Simulation summary

1. YSc4 (space group I4/mmm, #139), (110) slab, 9.3 Å slab: HISS electronic DOS in a window of about ±0.2 eV centered on the Fermi energy 1.365 states/eV per atom
2. Mg2Sc2Ir4B (space group I4/mmm, #139): optB88-vdW electronic DOS in a window of about ±0.2 eV centered on the Fermi energy 0.253 states/eV per atom
3. Hf2ZrC3 (space group I4/mmm, #139), (110) slab, 4.6 Å slab: r2SCAN+SOC electronic DOS in a window of about ±0.2 eV centered on the Fermi energy 0.078 states/eV per atom
4. Pd5SnSe2 (space group I4/mmm, #139), freestanding sheet, 2-layer: rev-vdW-DF2 electronic DOS in a window of about ±0.2 eV centered on the Fermi energy 0.462 states/eV per atom
5. Ca2Pt2In (space group C2/c, #15), (010) slab, 8.5 Å slab: r2SCAN meta-GGA electronic DOS in a window of about ±0.2 eV centered on the Fermi energy 0.424 states/eV per atom
6. Ba2LaAu (space group P4mm, #99): DFT (PBEsol) electronic DOS in a window of about ±0.2 eV centered on the Fermi energy 1.455 states/eV per atom, average Fermi velocity 2.519 10⁵ m/s, G_VRH 10.80 GPa, VRH-averaged elastic modulus E 27.22 GPa, single-crystal elastic constant C11 46.41 GPa, single-crystal elastic constant C12 12.29 GPa
7. Sc2N (space group I41/amd, #141), (001) slab, 11.8 Å slab: r2SCAN+rVV10 electronic DOS in a window of about ±0.2 eV centered on the Fermi energy 0.964 states/eV per atom
8. Mg2PdSn2 (space group I41/amd), (101) surface, 9.1 Å film: HSE06 hybrid DFT electronic DOS in a window of about ±0.2 eV centered on the Fermi energy 0.167 states/eV per atom
9. CoCuAl (space group P21/m, #11), (100) slab, 7.7 Å slab: r2SCAN meta-GGA electronic DOS in a window of about ±0.2 eV centered on the Fermi energy 0.486 states/eV per atom, spin polarisation in the vicinity of the Fermi level -27.57 %, maximum site-projected spin moment 1.806 μB
10. Hf3FeRh2 (space group P4/mmm, #123): DFT-LDA electronic DOS in a window of about ±0.2 eV centered on the Fermi energy 0.798 states/eV per atom, spin polarisation in the vicinity of the Fermi level 10.88 %, maximum site-projected spin moment 0.781 μB
11. Ta5Cr (space group C2/m), (110) surface, 9.1 Å film: DFT-LDA (remark: doubtful) electronic DOS in a window of about ±0.2 eV centered on the Fermi energy 1.125 states/eV per atom
12. Mn2Co2SiGe (space group P-6m2, #187), (11-20) slab, 7.9 Å slab: DFT-LDA electronic DOS in a window of about ±0.2 eV centered on the Fermi energy 0.998 states/eV per atom, spin polarisation in the vicinity of the Fermi level -6.97 %, maximum site-projected spin moment 2.335 μB
13. MgLaRu (space group P-62m, #189): MGGAC electronic DOS in a window of about ±0.2 eV centered on the Fermi energy 0.647 states/eV per atom
14. Ni3Ge2 (space group R-3m, #166): TASK electronic DOS in a window of about ±0.2 eV centered on the Fermi energy 0.533 states/eV per atom
15. V4N3 (space group I4/mmm), (100) surface, 6.1 Å film: HSE06 hybrid DFT electronic DOS in a window of about ±0.2 eV centered on the Fermi energy 0.485 states/eV per atom
16. Ni4Si (space group I4/m, #87), (110) slab, 15.3 Å slab: HSE06 hybrid DFT electronic DOS in a window of about ±0.2 eV centered on the Fermi energy 0.486 states/eV per atom